DFT results

When a neutral vacancy on the Te sublattice in a sheet of GeCrTe3 (supercell of 30 atoms) is calculated with HSE06 (remark: doubtful), the ionization potential is 5.53 eV.
When a (10-10)-oriented LiSbTe2 surface (#164) (14.8 Å slab) is calculated with HSE06, the ionization potential is 5.16 eV.
We ran PBE on a nanosheet of indium monotelluride (#160) (1L nanosheet) and found that its ionization potential is 5.46 eV.
When a nanosheet of Bi4Sb2Te9 is calculated with BLYP, the ionization potential is 4.90 eV.
When a nanosheet of Ga2SeS is calculated with PBEsol (remark: doubtful), the ionization potential is 5.96 eV.
When a sheet of In3GaTe2Se2 (Cm) (1 layer) is calculated with PBE+D3(BJ) (remark: doubtful), the ionization potential is 5.61 eV.
We ran LDA on a (001)-oriented NaCl-type strontium sulfide surface (17.7 Å slab) and found that its ionization potential is 4.75 eV.
We ran r2SCAN on a (100)-oriented HInO2 surface (#31) (6.7 Å slab) and found that its ionization potential is 6.91 eV.
When a (010)-oriented zinc silicate surface (#55) (4.7 Å slab) is calculated with PBEsol, the ionization potential is 5.18 eV.
When a neutral Bi-on-Sb antisite defect (site 1 of 3) in a sheet of BiSb3Se6 (supercell of 20 atoms) is calculated with r2SCAN, the ionization potential is 5.66 eV.
We ran PBEsol on a (110)-oriented LiSi2N3 surface (#36) (13.8 Å slab) and found that its ionization potential is 5.60 eV.
We ran r2SCAN on the (010) facet of iridarsenite (iridium diarsenide) (#14) (6.1 Å slab) and found that its ionization potential is 5.15 eV.
We ran PBEsol on a (100)-oriented InScO3 surface (#12) (5.7 Å slab) and found that its ionization potential is 6.15 eV.
When a nanosheet of Ge4S2SeTe is calculated with PBEsol (remark: doubtful), the ionization potential is 4.32 eV.
When a (010)-oriented GeSiO4 surface (#65) (9.2 Å slab) is calculated with PBE, the ionization potential is 7.38 eV.
When a (10-10)-oriented wurtzite cadmium oxide surface (#186) (9.3 Å slab) is calculated with PBE, the ionization potential is 5.50 eV.
We ran PBE on the (10-10) surface of Zn2SSe (P63mc) (6.8 Å film) and found that its ionization potential is 5.71 eV.
When MoO3 (Pnma) is measured, the ionisation energy is 9.5 eV. When a sheet of MoO3-II (P21/m) (2 layers) is calculated with PBE, the ionization potential is 8.45 eV.
When a nanosheet of BeSiCS is calculated with HSE03 (remark: doubtful), the ionization potential is 5.28 eV.
We ran HSE06@PBE on a (110)-oriented zircon-type hafnium silicate surface (4.7 Å slab) and found that its ionization potential is 9.12 eV.
We ran PBE on the (10-11) surface of CaZn2Sb2 (P-3m1) (13.8 Å film) and found that its ionization potential is 3.95 eV.
We ran BLYP on a (100)-oriented theta-alumina surface (11.6 Å slab) and found that its ionization potential is 6.77 eV.
When a nanosheet of InGaSSe (#156) (4 monolayers) is calculated with PBE+D3 (remark: doubtful), the ionization potential is 4.98 eV.
We ran LDA on a (001)-oriented rubidium fluoride surface (#225) (13.7 Å slab) and found that its ionization potential is 6.08 eV.